Simulation summary

Be₇SiB₂C₂ (Fd3̄m, no. 227)
functional: r2SCAN
magnetic moment: 0.00 μB/atom

Al3TiO6 (P1)
functional: r²SCAN+U
density: 4.11 g/cm³
energy relative to competing phases: 45 meV/atom

TiNi₅Ge (I4/mmm, no. 139)
functional: r2SCAN
E_f: -0.37 eV per atom

Sr2MoOS3 (P-1)
functional: r2SCAN
E_f: -1.99 eV per atom

CuSn(OH)₆ (P1̄, no. 2)
functional: r²SCAN+rVV10
remark: the magnetic order is undecided
highest magnetic moment on any atom: 0.74 Bohr magnetons
volume magnetization μ0M: 0.00 T
energy by which FM order is favored over the best competing order: -1 meV per magnetic atom

Sr₅B₂C₄ (P4/m, no. 83)
functional: r²SCAN+rVV10
shear modulus: 14 GPa
modulus of elasticity in tension: 39 GPa

Fe7Al8 (C2/m)
functional: PBEsol+DMFT at 600 K with a fixed double counting
magnetic-ion PDOS normalized to the total DOS at the poorer DMFT gap edge (0 when the gap is absent or determined by a wide band): 0.00 %

Ti2RuO6 (P21/c), transition: Néel
functional: HSE06 fit to orders, Monte Carlo
antiferromagnetic ordering temperature T_N by HSE06 total-energy mapping: 158 K

CaTiSe2 (Pmmn)
functional: r2SCAN
remark: the magnetic order is undecided
magnetic moment: 0.00 μB/atom

SiSe₂ (Ibam, no. 72)
functional: r2SCAN
density: 3.37 g/cm³
energy relative to competing phases: 9 meV/atom
atomisation energy per atom: 3.76 eV per atom
observed: density = 3.65 g/cm³; SiSe2 (phase not stated): cohesive energy = 3.61 eV per atom (heats of formation)

Cu₃FeGaRh₃O₉ (P3m1, no. 156)
functional: r²SCAN+U
volume: 11.4 Å3/atom

NaCoTaS3 (P3m1)
functional: r2SCAN
bulk modulus B: 81 GPa

LaAu₃C₃ (P3m1, no. 156)
functional: r2SCAN
magnetic moment: 0.00 μB/atom

HgCd₂BeTe₄ (I4̄2m, no. 121), compare: mixture
functional: BEEF-vdW
formation energy calculated with the BEEF-vdW functional: -0.296 eV per atom
formation energy uncertainty from the BEEF-vdW ensemble: 0.057 eV per atom
ensemble error estimate for the energy with respect to the mixture of competing phases: 11 meV/atom
fraction of ensemble samples in which its formation from the competing phases is energetically favourable: 2 %

Os₂HfGe (Fm3̄m, no. 225)
functional: r2SCAN
computed band gap: 0.00 eV

Ni9Sn (P4/mmm)
functional: PBEsol
remark: the magnetic order is undecided
magnetic moment: 0.38 μB/atom

FeB₃ (C2/m, no. 12)
functional: r2SCAN
remark: the magnetic order is undecided
magnetic moment: 0.00 μB/atom

La₂FeSi₄ (Amm2, no. 38)
functional: r2SCAN
bulk modulus B: 81 GPa

HfNbMn₃Al (P6₃mc, no. 186)
functional: r2SCAN
E_f: -0.24 eV per atom

MnRu2Se5 (R3m)
functional: r²SCAN+rVV10
density: 6.39 g/cm³
energy relative to competing phases: 310 meV/atom
atomisation energy per atom: 4.13 eV per atom

CoNb2N3 (P63/mcm)
functional: r2SCAN
bulk modulus B: 284 GPa

LiV6O15 (Cm)
functional: r2SCAN
remark: the magnetic order is undecided
highest magnetic moment on any atom: 0.24 Bohr magnetons
volume magnetization μ0M: 0.05 T
abs(P(EF)): 100 %
energy by which FM order is favored over the best competing order: -0.5 meV per magnetic atom

Ge₅Se₄S (C2/m, no. 12)
functional: r²SCAN+rVV10
density: 5.07 g/cm³
energy relative to competing phases: 9 meV/atom
atomisation energy per atom: 3.66 eV per atom

Na₄AlNH₄ (P3m1, no. 156)
functional: r²SCAN+rVV10
volume: 12.5 Å3/atom